Crystal, Space group, Case, Functional, Complexity factor with 10²⁰ electrons per cm³ at 300 K, Ratio of the best axis's peak power factor with electrons at 300 K to the worst axis's at that doping, Complexity factor with 10²⁰ holes per cm³ at 300 K, Ratio of the best axis's peak power factor with holes at 300 K to the worst axis's at that doping
RhAs2, P21/c, "temperature: 300, doping: 20", DFT (r2SCAN), 6.1, 2.2, 5.5, 1.4